DFT results

Crystal	Symmetry	Method	Mean electron effective mass [electron masses]
AlCdCl4	P-1	r2SCAN+rVV10	0.85
PaMnTeS2	P2_1/m	DFT-r2SCAN	12.00
PbC4O4	I4_1/amd	DFT-r2SCAN	1.30
CrSrF6	C2/m	r2SCAN+U	14.00
SrLaCuTe2Se	Cmcm	r2SCAN+rVV10	0.61
SnBi2S4	C2/m	r2SCAN+rVV10	0.32
FeNaI4	I-4	r2SCAN+U+rVV10	32.00
DyGdRb2O4	P-3m1	DFT-r2SCAN	0.74
FePbIO6	P312	DFT-r2SCAN	4.60
C8H4B2S6	P2_1/c	r2SCAN+rVV10	5.00
Mo2AcSrO8	I-4m2	r2SCAN+U	6.40
PtRb2Br2F4	I4/mmm	DFT-r2SCAN	0.48
Fe2NaKBr8	P-3	r2SCAN+U+rVV10	31.00
PbLiKF4	P2_1/m	DFT-r2SCAN	1.10
C13H22B2N2Zn	P-1	r2SCAN+rVV10	3.00
Ga4SiSe7	Pc	r2SCAN+rVV10	0.31